{"formula": "Sr2Ba2Sb2S", "sg": "I4/mmm, no. 139", "xc": "r2SCAN + spin-orbit coupling", "r2SCAN gap with the coupling [eV]": 0.82}
{"formula": "RbGaBP2O9H", "sg": "P2_1/c, no. 14", "xc": "r2SCAN + spin-orbit coupling", "r2SCAN gap with the coupling [eV]": 5.72}
{"formula": "TlLiBr4", "sg": "I-4, no. 82", "xc": "r2SCAN + spin-orbit coupling", "r2SCAN gap with the coupling [eV]": 1.98}
{"formula": "ZrCd2F8", "sg": "I-42m, no. 121", "xc": "r2SCAN + spin-orbit coupling", "r2SCAN gap with the coupling [eV]": 5.43}
{"formula": "Bi2YLi3S6", "sg": "C2/m, no. 12", "xc": "r2SCAN + spin-orbit coupling", "r2SCAN gap with the coupling [eV]": 1.68}
{"formula": "KH2At", "sg": "P2_1/m, no. 11", "xc": "r2SCAN + spin-orbit coupling", "r2SCAN gap with the coupling [eV]": 3.46}
{"formula": "C16H14F2O3S", "sg": "P1", "xc": "r2SCAN + spin-orbit coupling", "r2SCAN gap with the coupling [eV]": 2.96}
{"formula": "SnRbF3", "sg": "Pmmn, no. 59", "xc": "r2SCAN + spin-orbit coupling", "r2SCAN gap with the coupling [eV]": 3.93}
{"formula": "Kurrol's salt (NaPO3)", "sg": "P21/c", "xc": "r2SCAN + spin-orbit coupling", "r2SCAN gap with the coupling [eV]": 6.12}
{"formula": "BaSi2O4(OH)2·2H2O", "sg": "P21/c", "xc": "r2SCAN + spin-orbit coupling", "r2SCAN gap with the coupling [eV]": 5.87}
{"formula": "TiPtLi4O6", "sg": "C2, no. 5", "xc": "r2SCAN + spin-orbit coupling", "r2SCAN gap with the coupling [eV]": 2.55}
{"formula": "LiCaMnH8", "sg": "I-4", "xc": "r2SCAN + spin-orbit coupling", "r2SCAN gap with the coupling [eV]": 1.99}
{"formula": "Au2CaF8", "sg": "P4/mcc, no. 124", "xc": "r2SCAN + spin-orbit coupling", "r2SCAN gap with the coupling [eV]": 2.55}
{"formula": "K6AtCl5", "sg": "C2/m, no. 12", "xc": "r2SCAN + spin-orbit coupling", "r2SCAN gap with the coupling [eV]": 4.03}
{"formula": "BaZnCl4", "sg": "Pnna", "xc": "r2SCAN + spin-orbit coupling", "r2SCAN gap with the coupling [eV]": 5.41}
{"formula": "InScCs2I6", "sg": "Fm-3m, no. 225", "xc": "r2SCAN + spin-orbit coupling", "r2SCAN gap with the coupling [eV]": 1.83}